First-principles data

Formula & Space group & Functional & Energy relative to the composition-weighted average of GaAl$_4$BAs$_6$ and GaIn$_4$BAs$_6$ in their Cm forms [meV/atom] \\
\hline
monoclinic GaAl$_2$In$_2$BAs$_6$ & Cm & GAM & 2.799 \\